First-principles data

compound	space group	case	functional	remark	apparent carrier density from the size of the mean Hall coefficient at 295 K [×10²² cm⁻³]	Hall mobility at 295 K per nm of mean free path [cm²/(V s)]
ZrAl3-type Pd3In	I4/mmm	r2SCAN structure	LAK + Boltzmann transport with a constant mean free path	the same calculation in r2SCAN missed its lab check	0.746	3.02
YNiSi	Pnma	r2SCAN-relaxed structure, b < a < c	HSE06 + Boltzmann transport with a constant mean free path	the same calculation in r2SCAN missed its lab check; so anisotropic that a polycrystal's value can lie far from the mean	2.91	1.38